Computed values

formula & symmetry & system & theory & remark & result \\
\hline
copper (Cu) & Fm$\bar{3}$m, No. 225 & in shear on (001) along [110], other stresses relaxed & DFT-PBEsol & past the first instability in r2SCAN & Cauchy shear stress τ under 17.5% shear deformation 10.3 GPa; Cauchy shear stress τ under 21% shear deformation 10.6 GPa; Cauchy shear stress τ under 24.5% shear deformation 10.6 GPa; Cauchy shear stress τ under 28% shear deformation 10.2 GPa \\
dissociation of CH$_2$SH into H$_2$CS and H in the gas phase & - & parent molecule: sulfanylmethyl radical & CCSD(T)//ωB97X-D3(BJ) & not checked against measurements & BDE(0 K) 1.81 eV \\
polar o-phase (Pca21) Hf$_{0.5}$Zr$_{0.5}$O$_2$ (001) film with 12 layers of metal ions and vacuum on both sides & - & polar axis c, Hf and Zr in alternate planes, with 1 × (OH⁻ added on the positive face and H⁺ added on the negative face) per 26 Å² cell & r2SCAN+rVV10 & not checked against measurements & average metal–oxygen bond distance for O bonded to 2 cations at the positively poled surface 2.00 Å; mean Bader charge q$_B$ of μ_2-O at the surface on the positive side of the polarization -1.29 e; average metal–oxygen bond distance for O bonded to 4 cations at the positively poled surface 2.21 Å; mean Bader charge q$_B$ of μ_4-O at the surface on the positive side of the polarization -1.36 e; avg. OH–cation bond length (CN 2, positive polar face) 2.24 Å; average net Bader charge of 2-fold cation-coordinated OH at the positive polar surface -0.71 e \\
am-InGaZnO$_4$ & - & O atom (bonded to 1 Ga and 2 Zn; 2.86 Å from the defect) at an O vacancy holding two H (charge +2; as one H on metal and a hydroxyl; the missing O was bonded to 3 In and 1 Zn; nearest metals Zn at 1.7 Å, In at 2.2 Å, In at 2.3 Å, In at 2.5 Å and Zn at 3.0 Å) & DFT (r2SCAN) & not checked against measurements; a learned potential made the glass; without the cell's charged background, about 0.2 eV higher per unit of positive charge; with the core hole its sign may differ & initial-state O 1s core-level binding energy shift relative to the O average in the defect-free film 0.31 eV; O 1s binding energy shift without final-state effects, relative to the same atom in the absence of the defect -0.11 eV \\
bare Si(100), with buckled dimers (p(2×2)) & - & S atom (in F3S; bonded to 3 F, and to Si of the surface) of reacted SF6 (split into F3S (on Si) and 3 × F (on Si)), coverage 0.85 per nm² & r2SCAN ΔSCF on r2SCAN+rVV10 geometries & not checked against measurements; other products may be lower; less sure, as electrons probably drifted into a level that the hole pulls down & S 2p3/2 CLS relative to S coordinated to 6 F in an isolated SF$_6$ molecule -8.63 eV; final-state relaxation contribution to the S 2p3/2 chemical shift from sulfur bonded to 6 fluorine atoms in the free SF$_6$ molecule -3.01 eV \\
bare CoSi$_2$(111) slab whose topmost trilayer is Si–Co–Si & - & C atom (bonded to 2 O and C, and to Si of the surface) of intact adsorbed CF3COOH, coverage 0.91 per nm² & r2SCAN ΔSCF on r2SCAN+rVV10 geometries & not checked against measurements; at best metastable, as a reacted form is lower & C 1s core-level shift relative to C bonded to 2 O and one C in gas-phase CF$_3$COOH after adding the work function of the adsorbate-free surface -3.86 eV; initial-state C 1s CLS vs C bonded to 2 O and C in CF$_3$COOH(g), with the adsorbate-free surface work function Φ added 0.12 eV; final-state part of ΔBE(C 1s) vs. C bonded to 2 O and C in CF$_3$COOH(g) (work function Φ of the adsorbate-free surface added) -3.98 eV \\
N vacancy near the interface of SiO$_2$ deposited on the polar faces of Al$_{0.25}$Ga$_{0.75}$N & - & 1.3 Å into the Al0.25Ga0.75N from interface 1, the metal face, (0001), of Al0.25Ga0.75N against SiO2, total charge +2, reaction: H in the N vacancy → the vacancy + H on a nearby anion & HISS + transition-state theory with a kT/h prefactor & one path at one site in one model; may include a change elsewhere in the stack; not checked against measurements & log10 k$_f$ (k$_f$ in s⁻¹, ZPE-corrected) at 125 °C -7.4; log10 k$_f$ (k$_f$ in s⁻¹, ZPE-corrected) at 400 °C 1.1; log10 of the reverse-reaction rate per second with zero-point vibrational energy correction, 125 °C -15.4; log10 of the reverse-reaction rate per second with zero-point vibrational energy correction, 400 °C -3.6 \\
gaseous Mo(O)EtCl & - & name: chloro(ethyl)oxomolybdenum & CCSD(T)//ωB97X-D3(BJ) & not checked against measurements; a ground state's spin is unsure & ionisation energy (vertical) 7.67 eV; adiabatic ionization energy 7.55 eV; vertical electron affinity (VEA) 0.50 eV; adiabatic electron affinity including structural rearrangement of the anion 2.41 eV \\